Computed values

Compound  Space group  System  Method  Remark  Result
non-crystalline In–Ga–Zn oxide with [In]:[Ga]:[Zn] = 1:3:6  -  O atom (bonded to 1 In, 1 Ga and 1 Zn; 2.25 Å from the defect) at an O vacancy holding two H (charge +2; as one H on metal and a hydroxyl; the missing O was bonded to 1 Ga and 3 Zn; nearest metals Ga at 1.8 Å, Zn at 2.1 Å, Zn at 2.3 Å, Zn at 2.8 Å and Zn at 3.3 Å)  HSE06 on r²SCAN geometries  such values missed their lab check; a learned potential made the glass; the structure isn't a minimum in HSE06  ¹⁷O C_Q 4.19 MHz
NH₃-promoted aqueous-phase hydrolysis of the Hf-O linkage in the Hf(OH)₃-OHf(OH)₃ cluster representing HfO₂  -  3 further explicit waters, etchant at 1 mol/L, hydrolysis  r²SCAN-D4/SMD//B3LYP-D4  this method missed its lab check; includes the metal's uptake of water; the metal may hold too few waters; forms with a further bridge, which can be much lower, were left out  Gibbs free energy of association of the separated reactants into the reactant complex at 25 °C -123.5 kJ/mol; Gibbs energy of the activated complex for hafnium–oxygen bond rupture minus that of the isolated reactants at 25 °C -69.9 kJ/mol; product-complex free energy at 25 °C, referenced to the free reactants -75.1 kJ/mol
bare Si(100), with buckled dimers (p(2×2))  -  surface Si atom (bonded to 3 Si, and to S of the adsorbate; 0.5 Å below the adsorbate-free surface's top heavy atom) beside intact adsorbed BuSH, coverage 0.85 per nm²  r²SCAN ΔSCF on r²SCAN+rVV10 geometries  its lab check passed, but had no case like this  Si 2p3/2 core ionization energy (relative to the vacuum level of the surface with no adsorbate, calibrated using one experimental peak) 104.88 eV; Si 2p3/2 CLS relative to the substrate component 0.64 eV; initial-state Si 2p3/2 chemical shift referenced to the substrate signal 0.57 eV; Si 2p3/2 final-state shift vs. the substrate line 0.07 eV
MoSi₂  I4/mmm  freestanding 0.59-nm-thick (101)-oriented thin film, 6 atomic layers, both faces Si-terminated and cut 0.99 Å above the next Mo layer, with 7.4 O atoms/nm² adsorbed in an ordered layer on the top face  PBEsol on rescaled r²SCAN geometries  this method missed its lab check on elements' work functions  WF (avg. of top and bottom faces) 5.69 eV
bare Cu(111)  -  ordered monolayer of the thiol C11H22S (R-SH → RS* + ½ H2, R = undec-10-enyl), 3.64 molecules per nm², 1 per cell  r²SCAN+rVV10 on rev-vdW-DF2 geometries  not checked against measurements; without the metal adatoms that real thiolates bind  per-molecule reaction energy ΔE_r (from the uncoated surface and gaseous reactant, ΔE_r < 0 favorable) -2.25 eV
bixbyite In₂O₃  -  N-N pair (NO–NO), charge +3, spin 1/2, about C1 symmetry, nucleus: In with 4 O at 2.06 to 2.12 Å and 2 N at 2.34 to 2.40 Å, 2.4 Å from the atom with the most spin  DFT-HSE06  -  indium-115 quadrupole coupling constant eQV_zz/h 489 MHz; η_EFG 0.20; spin density integrated over the atom's Voronoi cell 0.009 electrons; l = 0 projected spin population in the atom's PAW sphere -0.002 electrons; l = 1 component of the spin population in the atom's PAW sphere -0.002 electrons; integrated d spin density inside the atomic PAW sphere 0.006 electrons
the aqueous cleavage of the Si-N bond of Si(OH)2-NH in the ring Si(OH)2NH(SiH2NH)3 (a cluster model of silicon nitride) by F⁻  -  3 further explicit waters, etchant at 1 mol/L, associative path  ωB97M-V/C-PCM//B3LYP-D4  this method missed its lab check; the change with temperature is unreliable; ωB97M-V's Si-N barriers are far below those from measured etch rates  decadic logarithm of the Eyring–Polanyi rate per bond in s⁻¹ at 80 °C with etchant at 1 mol dm⁻³ 0.4
unsupported (101) nanosheet comprising 6 cationic layers of t-Hf₀.₅Zr₀.₅O₂ (P42/nmc)  -  indexed on a 3.6 × 3.6 × 5.2 Å cell, Hf and Zr in alternate planes, bare, doped with 2 Gd for Hf and 1 O vacancy per 45 Å² cell, dopants in the middle layers  r²SCAN on r²SCAN+rVV10 geometries  not checked against measurements; the doped film is only metastable  dopant solution energy (bixbyite Gd₂O₃ consumed, monoclinic HfO₂ formed) -0.239 eV per Gd; doping-induced change in vacuum-level offset (absolute value) 0.47 eV
an isolated pair of neutral Zr and Te atoms  -  lowest electronic state found  scalar-relativistic r²SCAN  -  HOMO energy at 0.8 Å -4.17 eV; HOMO energy at 0.9 Å -4.03 eV; HOMO energy at 1 Å -3.66 eV; HOMO energy at 1.1 Å -3.12 eV; HOMO energy at 1.2 Å -3.72 eV; HOMO energy at 1.3 Å -3.13 eV
non-crystalline In–Ga–Zn oxide with [In]:[Ga]:[Zn] = 2:2:1  -  O atom (neighbours Ga at 1.82 Å (which has 4 O), Zn at 2.04 Å (5 O), In at 2.20 Å (6 O)), defect-free, quenched sample 1, 1 eV broadening, energy scale calibrated to ZnO's measured peak  r²SCAN with a full core hole  such values missed their lab check; a learned potential made the glass  leading-edge position of the O K-edge XAS at σ_abs = 0.25 Mb 532.13 eV; center of gravity of the O K-edge absorption from 528 to 548 eV 538.22 eV; O K-edge XANES peak energy (peak 1 of 2) 533.9 eV; energy of the 2nd of 2 peaks in the O K-edge XANES 535.9 eV
gas-phase dissociative ionization e⁻ + StBu → (CH3)2CS + CH3⁺ + 2 e⁻  -  parent molecule: tert-butanethiyl radical  CCSD(T)//ωB97X-D3(BJ)  not checked against measurements  thermodynamic threshold (T = 0 K) 11.15 eV
NCCN/Ru(101̄5)  -  -  rev-vdW-DF2  this method missed its lab check  energy of formation from NH₃(g), CH₄(g) and H₂(g) 3.41 eV